Compound  System  Functional  Remark  Result
gas-phase reaction GeH(NH2)3 + NH3 → Ge(NH2)4 + H2  -  transition-state theory with Eckart tunneling on ωB97M-V//ωB97X-D3(BJ)  this method missed its lab check on rates  log10 of the rate constant in cm³ molecule⁻¹ s⁻¹ (100 °C, high-pressure limit) -35.9; log10 of the rate constant in cm³ molecule⁻¹ s⁻¹ (200 °C, high-pressure limit) -31.4; log10 of the rate constant in cm³ molecule⁻¹ s⁻¹ (300 °C, high-pressure limit) -28.4; log10 of the rate constant in cm³ molecule⁻¹ s⁻¹ (400 °C, high-pressure limit) -26.2
gas-phase reaction Al(CH3)I2 + HI → AlI3 + CH4  -  transition-state theory with Eckart tunneling on ωB97M-V//ωB97X-D3(BJ)  this method missed its lab check on rates  log10 of the rate constant in cm³ molecule⁻¹ s⁻¹ (100 °C, high-pressure limit) -18.4; log10 of the rate constant in cm³ molecule⁻¹ s⁻¹ (200 °C, high-pressure limit) -17.5; log10 of the rate constant in cm³ molecule⁻¹ s⁻¹ (300 °C, high-pressure limit) -16.9; log10 of the rate constant in cm³ molecule⁻¹ s⁻¹ (400 °C, high-pressure limit) -16.4
gas-phase ligand-exchange reaction SiH2(CH3)2 + BH3 → SiH3CH3 + BH2CH3  -  transition-state theory with Eckart tunneling on PBE0-D3(BJ)//ωB97X-D3(BJ)  not checked against measurements  log10 of the rate constant in cm³ molecule⁻¹ s⁻¹ (100 °C, high-pressure limit) -18.5; log10 of the rate constant in cm³ molecule⁻¹ s⁻¹ (200 °C, high-pressure limit) -17.4; log10 of the rate constant in cm³ molecule⁻¹ s⁻¹ (300 °C, high-pressure limit) -16.7; log10 of the rate constant in cm³ molecule⁻¹ s⁻¹ (400 °C, high-pressure limit) -16.2
gas-phase reaction W(CH3O)Cl5 + CH3OH → W(CH3O)2Cl4 + HCl  -  transition-state theory with Eckart tunneling on ωB97M-V//ωB97X-D3(BJ) (ωB97X-V for some structures)  this method missed its lab check on rates; part of the path wasn't followed, so the barrier may be higher  log10 of the rate constant in cm³ molecule⁻¹ s⁻¹ (100 °C, high-pressure limit) -23.6; log10 of the rate constant in cm³ molecule⁻¹ s⁻¹ (200 °C, high-pressure limit) -21.8; log10 of the rate constant in cm³ molecule⁻¹ s⁻¹ (300 °C, high-pressure limit) -20.6; log10 of the rate constant in cm³ molecule⁻¹ s⁻¹ (400 °C, high-pressure limit) -19.8
gas-phase protolysis AlH(CH3CH(CH3)O)(CH3) + H2 → AlH2(CH3CH(CH3)O) + CH4  -  transition-state theory with Eckart tunneling on PBE0-D3(BJ)//ωB97X-D3(BJ)  the same calculation in ωB97M-V missed its lab check on rates  log10 of the rate constant in cm³ molecule⁻¹ s⁻¹ (100 °C, high-pressure limit) -27.6; log10 of the rate constant in cm³ molecule⁻¹ s⁻¹ (200 °C, high-pressure limit) -24.4; log10 of the rate constant in cm³ molecule⁻¹ s⁻¹ (300 °C, high-pressure limit) -22.3; log10 of the rate constant in cm³ molecule⁻¹ s⁻¹ (400 °C, high-pressure limit) -20.7
gas-phase abstraction pathway from Al(CH3)3 + NH2 to Al(CH2)(CH3)2 + NH3  -  transition-state theory with Eckart tunneling on CCSD(T)//ωB97X-D3(BJ)  this method's rates of abstraction were about tenfold off measurements; overstated, as the saddle lies below the reactants  log10 of the rate constant in cm³ molecule⁻¹ s⁻¹ (100 °C, high-pressure limit) -10.1; log10 of the rate constant in cm³ molecule⁻¹ s⁻¹ (200 °C, high-pressure limit) -10.6; log10 of the rate constant in cm³ molecule⁻¹ s⁻¹ (300 °C, high-pressure limit) -11.0; log10 of the rate constant in cm³ molecule⁻¹ s⁻¹ (400 °C, high-pressure limit) -11.2
gas-phase reaction CoCp(CO)2 + Si(OCH3)(OSiH3)3 → Co(CH3O)(CO)2 + Si(OSiH3)3(cyclo[CHCHCHCHCH])  second reactant: a molecular model of a methoxy group; surface modeled: silica  transition-state theory with Eckart tunneling on ωB97M-V//ωB97X-D3(BJ)  not checked against measurements; a lower saddle may exist; needs a change of spin, so may be far slower; another path, which needs no crossing of spins, may set the rate  log10 of the rate constant in cm³ molecule⁻¹ s⁻¹ (100 °C, triplet path, high-pressure limit) -38.8; log10 of the rate constant in cm³ molecule⁻¹ s⁻¹ (200 °C, triplet path, high-pressure limit) -33.1; log10 of the rate constant in cm³ molecule⁻¹ s⁻¹ (300 °C, triplet path, high-pressure limit) -30.1; log10 of the rate constant in cm³ molecule⁻¹ s⁻¹ (400 °C, triplet path, high-pressure limit) -28.1
the gas-phase abstraction SiCl(CH3)3 + CH3 → SiCl(CH2)(CH3)2 + CH4  -  transition-state theory with Eckart tunneling on PBE0-D3(BJ)//ωB97X-D3(BJ)  -  log10 of the rate constant in cm³ molecule⁻¹ s⁻¹ (100 °C, high-pressure limit) -17.0; log10 of the rate constant in cm³ molecule⁻¹ s⁻¹ (200 °C, high-pressure limit) -16.2; log10 of the rate constant in cm³ molecule⁻¹ s⁻¹ (300 °C, high-pressure limit) -15.7; log10 of the rate constant in cm³ molecule⁻¹ s⁻¹ (400 °C, high-pressure limit) -15.2
O-atom transfer IrCl(CO)3(g) + N2O(g) → IrOCl(CO)3(g) + N2(g)  -  transition-state theory with Eckart tunneling on PBE0-D3(BJ)//ωB97X-D3(BJ)  the same calculation in ωB97M-V missed its lab check on rates; part of the path wasn't followed, so the barrier may be higher; a far lower saddle may exist  log10 of the rate constant in cm³ molecule⁻¹ s⁻¹ (100 °C, high-pressure limit) -42.4; log10 of the rate constant in cm³ molecule⁻¹ s⁻¹ (200 °C, high-pressure limit) -36.2; log10 of the rate constant in cm³ molecule⁻¹ s⁻¹ (300 °C, high-pressure limit) -32.0; log10 of the rate constant in cm³ molecule⁻¹ s⁻¹ (400 °C, high-pressure limit) -29.1
bimolecular abstraction CuI + SiCl3 → Cu + SiCl3I in the gas phase  -  transition-state theory with Eckart tunneling on CCSD(T)//ωB97X-D3(BJ)  not checked against measurements; overstated, as the saddle lies below the reactants; its basis overbinds saddles with such heavy atoms, so the barrier is probably too low  log10 of the rate constant in cm³ molecule⁻¹ s⁻¹ (100 °C, high-pressure limit) -10.2; log10 of the rate constant in cm³ molecule⁻¹ s⁻¹ (200 °C, high-pressure limit) -11.0; log10 of the rate constant in cm³ molecule⁻¹ s⁻¹ (300 °C, high-pressure limit) -11.6; log10 of the rate constant in cm³ molecule⁻¹ s⁻¹ (400 °C, high-pressure limit) -11.9
gas-phase ligand-exchange reaction TaH(CH3)2Cl2 + SiH4 → TaH2(CH3)Cl2 + SiH3CH3  -  transition-state theory with Eckart tunneling on PW6B95-D3(BJ)//ωB97X-D3(BJ)  not checked against measurements  log10 of the rate constant in cm³ molecule⁻¹ s⁻¹ (100 °C, high-pressure limit) -26.5; log10 of the rate constant in cm³ molecule⁻¹ s⁻¹ (200 °C, high-pressure limit) -24.0; log10 of the rate constant in cm³ molecule⁻¹ s⁻¹ (300 °C, high-pressure limit) -22.3; log10 of the rate constant in cm³ molecule⁻¹ s⁻¹ (400 °C, high-pressure limit) -21.0
gas-phase ligand exchange Rh(EtCp)(cod) + AlH3 → RhH(cod) + AlH2(EtCp)  cod: 1,5-cyclooctadiene  transition-state theory with Eckart tunneling on ωB97M-V//ωB97X-D3(BJ)  not checked against measurements; in ωB97M-V at 300 °C it's limited by the products' separation, so only an upper bound; one step's saddle wasn't found in DFT  log10 of the rate constant in cm³ molecule⁻¹ s⁻¹ (100 °C, high-pressure limit) -24.1; log10 of the rate constant in cm³ molecule⁻¹ s⁻¹ (200 °C, high-pressure limit) -20.3; log10 of the rate constant in cm³ molecule⁻¹ s⁻¹ (300 °C, high-pressure limit) -17.8; log10 of the rate constant in cm³ molecule⁻¹ s⁻¹ (400 °C, high-pressure limit) -16.1
gas-phase oxidative addition Mo(CH2CHCH2)Cp(CO) + CH4 → MoH(CH2CHCH2)(CH3)Cp(CO)  -  transition-state theory with Eckart tunneling on r2SCAN-D4//ωB97X-D3(BJ)  the same calculation in ωB97M-V missed its lab check on rates; may be far slower at low pressure  log10 of the rate constant in cm³ molecule⁻¹ s⁻¹ (100 °C, high-pressure limit) -17.5; log10 of the rate constant in cm³ molecule⁻¹ s⁻¹ (200 °C, high-pressure limit) -16.7; log10 of the rate constant in cm³ molecule⁻¹ s⁻¹ (300 °C, high-pressure limit) -16.1; log10 of the rate constant in cm³ molecule⁻¹ s⁻¹ (400 °C, high-pressure limit) -15.6
gas-phase oxidative addition of CH3OH to Rh(CH2CHCH2)(CO)2 to form RhH(CH2CHCH2)(CH3O)(CO)2  -  transition-state theory with Eckart tunneling on CCSD(T)//ωB97X-D3(BJ)  the same calculation in ωB97M-V missed its lab check on rates; may be far slower at low pressure; its basis overbinds saddles with such heavy atoms, so the barrier is probably too low  log10 of the rate constant in cm³ molecule⁻¹ s⁻¹ (100 °C, high-pressure limit) -37.1; log10 of the rate constant in cm³ molecule⁻¹ s⁻¹ (200 °C, high-pressure limit) -32.4; log10 of the rate constant in cm³ molecule⁻¹ s⁻¹ (300 °C, high-pressure limit) -29.3; log10 of the rate constant in cm³ molecule⁻¹ s⁻¹ (400 °C, high-pressure limit) -27.0
gas-phase ligand-exchange reaction RuCl4 + SiH2Cl2 → RuHCl3 + SiHCl3  -  transition-state theory with Eckart tunneling on PW6B95-D3(BJ)//ωB97X-D3(BJ)  not checked against measurements; a ground state's spin is unsure  log10 of the rate constant in cm³ molecule⁻¹ s⁻¹ (100 °C, high-pressure limit) -23.4; log10 of the rate constant in cm³ molecule⁻¹ s⁻¹ (200 °C, high-pressure limit) -21.7; log10 of the rate constant in cm³ molecule⁻¹ s⁻¹ (300 °C, high-pressure limit) -20.5; log10 of the rate constant in cm³ molecule⁻¹ s⁻¹ (400 °C, high-pressure limit) -19.7
the gas-phase ligand exchange W(CH3)6 + GeH4 → WH(CH3)5 + GeH3CH3  -  transition-state theory with Eckart tunneling on r2SCAN-D4//ωB97X-D3(BJ)  not checked against measurements  log10 of the rate constant in cm³ molecule⁻¹ s⁻¹ (100 °C, high-pressure limit) -27.7; log10 of the rate constant in cm³ molecule⁻¹ s⁻¹ (200 °C, high-pressure limit) -25.0; log10 of the rate constant in cm³ molecule⁻¹ s⁻¹ (300 °C, high-pressure limit) -23.2; log10 of the rate constant in cm³ molecule⁻¹ s⁻¹ (400 °C, high-pressure limit) -21.9
gas-phase ligand exchange NbH3Cp2 + AlCl3 → NbH3CpCl + AlCpCl2  -  transition-state theory with Eckart tunneling on ωB97M-V//ωB97X-D3(BJ)  not checked against measurements; the pair may be trapped as a complex  log10 of the rate constant in cm³ molecule⁻¹ s⁻¹ (100 °C, high-pressure limit) -26.2; log10 of the rate constant in cm³ molecule⁻¹ s⁻¹ (200 °C, high-pressure limit) -23.6; log10 of the rate constant in cm³ molecule⁻¹ s⁻¹ (300 °C, high-pressure limit) -22.1; log10 of the rate constant in cm³ molecule⁻¹ s⁻¹ (400 °C, high-pressure limit) -21.0
gas-phase addition of HBr to OsO4 to form OsO3(OH)Br  -  transition-state theory with Eckart tunneling on CCSD(T)//ωB97X-D3(BJ)  not checked against measurements; may be far slower at low pressure; its basis overbinds saddles with such heavy atoms, so the barrier is probably too low  log10 of the rate constant in cm³ molecule⁻¹ s⁻¹ (100 °C, high-pressure limit) -24.1; log10 of the rate constant in cm³ molecule⁻¹ s⁻¹ (200 °C, high-pressure limit) -21.7; log10 of the rate constant in cm³ molecule⁻¹ s⁻¹ (300 °C, high-pressure limit) -20.0; log10 of the rate constant in cm³ molecule⁻¹ s⁻¹ (400 °C, high-pressure limit) -18.8
gas-phase ligand exchange Cu(dmap)2 + AlCl3 → Cu(dmap)Cl + Al(dmap)Cl2  dmap: 1-dimethylamino-2-propoxide  transition-state theory with Eckart tunneling on PBE0-D3(BJ)//ωB97X-D3(BJ)  not checked against measurements; in ωB97M-V at 300 °C it's limited by collisions, so only an upper bound; overstated, as the saddle lies below the reactants; the pair may be trapped as a complex  log10 of the rate constant in cm³ molecule⁻¹ s⁻¹ (100 °C, high-pressure limit) -9.6; log10 of the rate constant in cm³ molecule⁻¹ s⁻¹ (200 °C, high-pressure limit) -9.6; log10 of the rate constant in cm³ molecule⁻¹ s⁻¹ (300 °C, high-pressure limit) -9.5; log10 of the rate constant in cm³ molecule⁻¹ s⁻¹ (400 °C, high-pressure limit) -9.5
gas-phase protolysis Al(CH3CH(CH3)O)(CH3)I + HI → Al(CH3CH(CH3)O)I2 + CH4  -  transition-state theory with Eckart tunneling on PW6B95-D3(BJ)//ωB97X-D3(BJ)  the same calculation in ωB97M-V missed its lab check on rates  log10 of the rate constant in cm³ molecule⁻¹ s⁻¹ (100 °C, high-pressure limit) -17.4; log10 of the rate constant in cm³ molecule⁻¹ s⁻¹ (200 °C, high-pressure limit) -16.8; log10 of the rate constant in cm³ molecule⁻¹ s⁻¹ (300 °C, high-pressure limit) -16.3; log10 of the rate constant in cm³ molecule⁻¹ s⁻¹ (400 °C, high-pressure limit) -15.9
the gas-phase abstraction WOF4 + SiH3 → WOF3 + SiH3F  -  transition-state theory with Eckart tunneling on r2SCAN-D4//ωB97X-D3(BJ)  not checked against measurements; a lower saddle may exist; strong spin-orbit coupling is left out  log10 of the rate constant in cm³ molecule⁻¹ s⁻¹ (100 °C, high-pressure limit) -16.1; log10 of the rate constant in cm³ molecule⁻¹ s⁻¹ (200 °C, high-pressure limit) -15.5; log10 of the rate constant in cm³ molecule⁻¹ s⁻¹ (300 °C, high-pressure limit) -15.1; log10 of the rate constant in cm³ molecule⁻¹ s⁻¹ (400 °C, high-pressure limit) -14.7
the gas-phase ligand exchange NbH3Cl2 + SiH4 → NbH4Cl + SiH3Cl  -  transition-state theory with Eckart tunneling on CCSD(T)//ωB97X-D3(BJ)  not checked against measurements; its basis overbinds saddles with such heavy atoms, so the barrier is probably too low  log10 of the rate constant in cm³ molecule⁻¹ s⁻¹ (100 °C, high-pressure limit) -26.8; log10 of the rate constant in cm³ molecule⁻¹ s⁻¹ (200 °C, high-pressure limit) -22.9; log10 of the rate constant in cm³ molecule⁻¹ s⁻¹ (300 °C, high-pressure limit) -20.9; log10 of the rate constant in cm³ molecule⁻¹ s⁻¹ (400 °C, high-pressure limit) -19.8
the gas-phase protolysis Ti(CH3CH(CH3)O)4 + N2H4 → Ti(CH3CH(CH3)O)3(NH2NH) + CH3CH(CH3)OH  -  transition-state theory with Eckart tunneling on PBE0-D3(BJ)//ωB97X-D3(BJ)  the same calculation in ωB97M-V missed its lab check on rates  log10 of the rate constant in cm³ molecule⁻¹ s⁻¹ (100 °C, high-pressure limit) -20.5; log10 of the rate constant in cm³ molecule⁻¹ s⁻¹ (200 °C, high-pressure limit) -19.4; log10 of the rate constant in cm³ molecule⁻¹ s⁻¹ (300 °C, high-pressure limit) -18.6; log10 of the rate constant in cm³ molecule⁻¹ s⁻¹ (400 °C, high-pressure limit) -18.1
gas-phase reaction SiH2Br2 + H2 → SiH3Br + HBr  -  transition-state theory with Eckart tunneling on ωB97M-V//ωB97X-D3(BJ)  this method missed its lab check on rates  log10 of the rate constant in cm³ molecule⁻¹ s⁻¹ (100 °C, high-pressure limit) -41.4; log10 of the rate constant in cm³ molecule⁻¹ s⁻¹ (200 °C, high-pressure limit) -35.1; log10 of the rate constant in cm³ molecule⁻¹ s⁻¹ (300 °C, high-pressure limit) -31.0; log10 of the rate constant in cm³ molecule⁻¹ s⁻¹ (400 °C, high-pressure limit) -28.1